formula  symmetry  system  method  result
CaSn2O5 (110)  P-1  terminated by O over 2 O  r²SCAN  surface relaxation Δz of the outer O atoms (relative to the slab center, outward positive) 0.04 Å
BaCaAg2Sb2 (0001)  P-3m1  terminated by half a layer of Ca over Ag  r²SCAN+rVV10  surface relaxation Δz of the outer Ca atoms (relative to the slab center, outward positive) -0.43 Å
PuBr3-type DyCl3 (001)  -  terminated by Cl over DyCl  r²SCAN+rVV10  surface relaxation Δz of the outer Cl atoms (relative to the slab center, outward positive) 0.08 Å
PbPtF6 (01-12)  R-3m  terminated by F over 2 F  r²SCAN  surface relaxation Δz of the outer F atoms (relative to the slab center, outward positive) -0.14 Å
Ba3P2S8 (10-10)  P-3m1  terminated by half a layer of Ba over 2 S  r²SCAN+rVV10  surface relaxation Δz of the outer Ba atoms (relative to the slab center, outward positive) -0.80 Å
Y4PdAg2Ga (0001)  R-3m  terminated by half a layer of Pd over Y  r²SCAN  surface relaxation Δz of the outer Pd atoms (relative to the slab center, outward positive) -0.55 Å
HfNiCuIn  F-43m  (110) surface, ending in HfNiCuIn over HfNiCuIn  r²SCAN  surface relaxation Δz of the outer Hf atoms (relative to the slab center, outward positive) -0.01 Å; surface relaxation Δz of the outer Ni atoms (relative to the slab center, outward positive) -0.18 Å; surface relaxation Δz of the outer Cu atoms (relative to the slab center, outward positive) -0.03 Å; surface relaxation Δz of the outer In atoms (relative to the slab center, outward positive) 0.10 Å
TlAgO2 (10-11)  R-3m  terminated by half a layer of Ag over O  r²SCAN  surface relaxation Δz of the outer Ag atoms (relative to the slab center, outward positive) -1.25 Å
wolframite-type MgMoO4 (010)  -  terminated by 2 O over Mg  r²SCAN  surface relaxation Δz of the outer O atoms (relative to the slab center, outward positive) 0.03 Å
Cu2SiSeS2  Imm2  (100) surface, ending in Cu2SiSeS2 over Cu2SiSeS2  r²SCAN  surface relaxation Δz of the outer Se atoms (relative to the slab center, outward positive) 0.01 Å; surface relaxation Δz of the outer S atoms (relative to the slab center, outward positive) 0.31 Å; surface relaxation Δz of the outer Si atoms (relative to the slab center, outward positive) -0.64 Å; surface relaxation Δz of the outer Cu atoms (relative to the slab center, outward positive) -0.63 Å
Li2Ag4P6O18·2H2O (100)  P-1  terminated by AgO2 over H  r²SCAN  surface relaxation Δz of the outer Ag atoms (relative to the slab center, outward positive) -0.32 Å
CaAlSiN3 (100)  P2_1  terminated by AlN over Ca  r²SCAN  surface relaxation Δz of the outer N atoms (relative to the slab center, outward positive) 0.00 Å; surface relaxation Δz of the outer Al atoms (relative to the slab center, outward positive) -0.31 Å
FeTaO4  P2/c  (010) surface, ending in 2 O over Fe  r²SCAN+U  surface relaxation Δz of the outer O atoms (relative to the slab center, outward positive) -0.01 Å
Fe2NiPd (111)  P4/mmm  terminated by Fe2NiPd over Fe2NiPd  r²SCAN  surface relaxation Δz of the outer Fe atoms (relative to the slab center, outward positive) -0.03 Å; surface relaxation Δz of the outer Ni atoms (relative to the slab center, outward positive) -0.11 Å; surface relaxation Δz of the outer Pd atoms (relative to the slab center, outward positive) 0.02 Å
La2CoSi3 (10-10)  P6/mmm  terminated by half a layer of La over 2 Si  r²SCAN  surface relaxation Δz of the outer La atoms (relative to the slab center, outward positive) -0.17 Å
KNH2SO3 (010)  Pbcm  terminated by 2 O over 2 H  r²SCAN  surface relaxation Δz of the outer O atoms (relative to the slab center, outward positive) -0.10 Å